Calculated properties

* cubic Ca-Mg-Ag-Y compound CaMgAgY in F-43m: DFT (PBEsol) (remark: without LO-TO splitting) highest Γ-point phonon frequency 227 cm-1
* trigonal calcium manganese phosphide (CaMn2P2) in P-3m1, +1.5% uniaxial strain along [0001], other dimensions held: hybrid DFT (HSE06) (remark: doubtful; without LO-TO splitting) highest Γ-point phonon frequency 271 cm-1
* orthorhombic W-Ru-Al compound WRuAl2 in Cmcm: DFT (r2SCAN) (remark: without LO-TO splitting) highest Γ-point phonon frequency 388 cm-1
* Cs3La3S3Te2Se in Cm: DFT (PBEsol) (remark: without LO-TO splitting) highest Γ-point phonon frequency 209 cm-1